Q: What does HISS give for interstitial-type H defect near the boundary of non-crystalline Y₂O₃ on non-crystalline SiO₂ (3.8 Å deep in the amorphous Y₂O₃ measured from interface #1, number of bonds: 1 to O for charge +2 e, 3 to Y for charge -1 e) (remark: one site in one model; a metastable level in HSE06; includes a wider rearrangement of the stack; the H stays a proton, with its electrons on the stack's own atoms; not converged with the cell's size; its depth differs with its charge; the same calculation in HSE06 missed its lab check)?
A: The transition level above valence band of amorphous Y2O3 (0/-1) is 2.75 eV.